First-principles data

Task: estimate the TASK on r2SCAN geometries result for Si-substituted InAlP2 (P-4m2, 3.12% of In atoms replaced, dopant density 3.4×10²⁰ cm⁻³) (chemically ordered alloy, periodic neutral impurities, r2SCAN lattice of the undoped host, spin-orbit coupling neglected) (remark: not checked against measurements).
Answer: energy of the conduction-band valley at fractional position 0.21 along the Γ→Z line relative to the conduction-band minimum, undoped host 0.109 eV, change on doping in the energy of the conduction valley at 0.21 of the way from Γ to Z relative to the band edge 0.007 eV, height of the R conduction valley above the conduction band minimum, undoped host 0.103 eV and change upon doping in the energy offset of the R conduction valley from the CBM 0.027 eV

Task: estimate the r2SCAN+rVV10 on rev-vdW-DF2 geometries result for an ordered monolayer of the phosphonic acid C12H24F3O3P (R-PO(OH)2 → RPO3H* + H*, R = 12,12,12-trifluorododecyl, H* on a surface anion) on bare ZnO(10-10) in the wurtzite structure (coverage 3.98 molecules nm⁻², 2 per surface cell) (remark: this kind of calculation missed its lab check; such changes were mostly too negative; protons moved, so the layer isn't quite the equation's product).
Answer: work function shift relative to the uncoated surface, from the vacuum potential step in the absence of band bending 0.84 eV

Task: estimate the r2SCAN+rVV10 result for the band of the antisymmetric Si-C stretch of CH3 bonded to Si (mixed with the rock of CH3 bonded to Si; the lower in wavenumber of 2 such; one mode per cell) at the reacting site after the step SiMe2(NMe2)2 → SiMe2(NMe2)* + NMe2* on bare α-Al2O3(0001) slab (in-plane cell area of 1.4 nm²) (remark: other bonds also changed, which the equation doesn't show; the product may have lower forms).
Answer: ⟨d⟩ of the stretching bonds 1.852 Å, Cartesian spring constant between the bonded atoms along the internuclear axis 15.4 eV/Å² and portion of the band attributable to the stated motion 46 %

Task: estimate the r2SCAN on r2SCAN+rVV10 geometries result for a surface Mg atom (bonded to 5 O, and to N of the adsorbate; 0.1 Å above the adsorbate-free surface's top heavy atom; one of 2 alike) beside intact adsorbed SiH2(NEt2)2 on bare MgO(100) (coverage 0.57 per nm²).
Answer: ground-state Bader charge of Mg 1.68 e and Bader charge of Mg with the core hole (hole charge included) 2.25 e